When cotunnite-type CaH2 [Pnma] is calculated with DFT-PBEsol, the energy relative to the rutile structure is -158.2 meV/atom.
We ran DFT-HSE06 on TaO2 [I41/amd] (remark: doubtful: it includes the strain energy of another functional's geometry) and found that its energy relative to the rutile structure is 31.04 meV/atom.